We ran HSE06 ΔSCF on r2SCAN+rVV10 geometries on a Sn atom (in C6H18N3Sn; bonded to 3 N, and to 2 O of the surface) of the adsorbed product of the step O-H* + Sn(NMe2)4 → O-Sn(NMe2)3* + HNMe2 on hydroxylated m-HfO2(-111) with terminal and bridging OH coverages of 2.3 and 2.3 nm⁻² (at a coverage of 0.76/nm²) (remark: not checked against measurements; the product may have lower forms) and found that its Sn 3d5/2 core-level binding-energy shift relative to Sn with 4 N neighbours in gaseous TDMASn is -0.08 eV.